Computed values

## non-crystalline InGaZnO4, O atom (bonded to 1 In, 2 Ga and 1 Zn; 2.69 Å from the defect) at an O vacancy holding one H (charge -1; as H on metal; the missing O was bonded to 2 Ga and 1 Zn; nearest metals Ga at 1.9 Å, Zn at 2.1 Å, Ga at 2.7 Å, Ga at 3.1 Å and Zn at 3.4 Å)
r2SCAN meta-GGA results
remark: such values missed their lab check; a learned potential made the glass; it may ionize in a larger cell; metals trap two of the electrons, and in HSE06 such forms are almost never as stable as charge +1
C_Q (e²qQ/h) of ¹⁷O: 3.15 MHz
asymmetry parameter of the nuclear quadrupole interaction: 0.48